First-principles data

* Ge–H bond scission by OH⁻(aq) in the SiGe model cluster GeH2(SiH3)–H, 3 added explicit waters, c(etchant) = 1 mol/L, direct no-adduct path instead of the lowest path located: ωB97M-V/SMD//B3LYP-D4 (remark: this method missed its lab check; ωB97M-V's barriers for Ge and SiGe are far above those from measured etch rates) Gibbs free energy of activation ΔG‡ at 25 °C for the greatest climb from the reactants or any previously reached minimum 132.8 kJ/mol